First-principles data

Compound  Symmetry  Case  Functional  Result
CdZn5S6  R3m  [0001] axis strained uniaxially by +2%  Stillinger-Weber (force field)  energy relative to the unstrained structure 1.938 meV atom⁻¹; σ_uniaxial (tensile > 0) 1.457 GPa
CuZn2ScSe4  I-42m  -3% (001) biaxial strain  DFT (PBE)  energy relative to the unstrained structure 8.353 meV atom⁻¹
Al4P3As  Cm  +1.2% biaxial strain in the (001) plane  DFT (PBE)  energy relative to the unstrained structure 2.645 meV atom⁻¹; mean in-plane stress (negative in compression) 1.666 GPa
Hf3ZrO8  P-4m2  +1.5% uniaxial strain along [100]  PET-OMat-S+D3(BJ) (machine-learned potential)  energy relative to the unstrained structure 1.823 meV atom⁻¹; σ_uniaxial (tensile > 0) 3.523 GPa
YAlO3  R-3c  +0.5% (0001) biaxial strain  PET-MAD-S 1.6 (machine-learned potential)  energy relative to the unstrained structure 0.813 meV atom⁻¹; mean in-plane stress (negative in compression) 2.541 GPa
Cd2ZnS2Se  Imm2  -2.4% (010) biaxial strain  DFT (PBE)  energy relative to the unstrained structure 8.893 meV atom⁻¹; mean in-plane stress (negative in compression) -2.208 GPa
WMoN2  Pmm2  [001] axis strained uniaxially by -1.5%  MACE-MPA-0 (machine-learned potential)  energy relative to the unstrained structure 3.658 meV atom⁻¹; σ_uniaxial (tensile > 0) -8.077 GPa
ScAlN2  C2/m  +3% (001) biaxial strain, out-of-plane dimension fixed  DFT (PBEsol)  energy relative to the unstrained structure 28.20 meV atom⁻¹; mean in-plane stress (negative in compression) 14.47 GPa
Cu2TlSe2  I4/mmm  [100] axis strained uniaxially by +3%  PET-OMat-S (machine-learned potential)  energy relative to the unstrained structure 2.938 meV atom⁻¹; σ_uniaxial (tensile > 0) 1.434 GPa
B3As2Sb  P3m1  [0001] axis strained uniaxially by -2.4%  MACE-MPA-0 (machine-learned potential)  energy relative to the unstrained structure 6.198 meV atom⁻¹; σ_uniaxial (tensile > 0) -5.366 GPa
SnGeBi2Te5  R3m  -1.2% biaxial strain in the (0001) plane  rev-vdW-DF2  energy relative to the unstrained structure 2.086 meV atom⁻¹; mean in-plane stress (negative in compression) -0.822 GPa
Nb7MoN8  Pmm2  -0.8% biaxial strain in the (010) plane  PET-OMat-S (machine-learned potential)  energy relative to the unstrained structure 2.981 meV atom⁻¹; mean in-plane stress (negative in compression) -5.454 GPa
ZrSiS  P4/nmm  [100] axis strained uniaxially by -0.8%  DFT (PBE)  energy relative to the unstrained structure 0.781 meV atom⁻¹; σ_uniaxial (tensile > 0) -1.761 GPa
MnSiN2  Pna21  +3.6% biaxial strain in the (001) plane  SevenNet-0 (machine-learned potential)  energy relative to the unstrained structure 27.33 meV atom⁻¹; mean in-plane stress (negative in compression) 10.49 GPa
Y2Ni2BiSb  R3m  +3% (0001) biaxial strain, out-of-plane dimension fixed  PET-OMat-S (machine-learned potential)  energy relative to the unstrained structure 23.01 meV atom⁻¹; mean in-plane stress (negative in compression) 5.207 GPa
Sr2ZnWO6  P2_1/c  [010] axis strained uniaxially by +0.75%  PET-MAD-S 1.6 (machine-learned potential)  energy relative to the unstrained structure 0.351 meV atom⁻¹; σ_uniaxial (tensile > 0) 1.217 GPa
In8P6AsSb  Cm  under +2.25% shear between [001] and [010]  DFT (PBE)  energy relative to the unstrained structure 1.345 meV atom⁻¹; shear stress 0.685 GPa
ZrTiS2Se2  -  nanosheet, in-plane uniaxial ε = +1%, ⊥ shortest lattice translation  GFN1-xTB (tight binding)  energy relative to the unstrained structure 0.525 meV atom⁻¹; in-plane uniaxial stress (+ tensile, − compressive) 0.437 N/m
InGaAl2P4  Cm  -3% (001) biaxial strain  GFN1-xTB (tight binding)  energy relative to the unstrained structure 15.46 meV atom⁻¹; mean in-plane stress (negative in compression) -3.736 GPa
Mn6PtNiN2  P4/mmm  +2.4% (001) biaxial strain, out-of-plane dimension fixed  PET-OMat-S (machine-learned potential)  energy relative to the unstrained structure 10.91 meV atom⁻¹; mean in-plane stress (negative in compression) 6.283 GPa
Ti4V3N7  C2/m  [100] axis strained uniaxially by +1%  GFN1-xTB (tight binding)  energy relative to the unstrained structure 0.491 meV atom⁻¹; σ_uniaxial (tensile > 0) 2.324 GPa
NiPtAg6Cu8  Pm  +2.4% (010) biaxial strain  PET-OMAD-S (machine-learned potential)  energy relative to the unstrained structure 10.96 meV atom⁻¹; mean in-plane stress (negative in compression) 5.251 GPa
ZnWO4  P2/c  -1% (100) biaxial strain  PET-OMat-S+D3(BJ) (machine-learned potential)  energy relative to the unstrained structure 1.649 meV atom⁻¹; mean in-plane stress (negative in compression) -2.368 GPa
Ga2AlP3  P3m1  +1% (0001) biaxial strain  DFT (PBEsol)  energy relative to the unstrained structure 2.209 meV atom⁻¹; mean in-plane stress (negative in compression) 1.853 GPa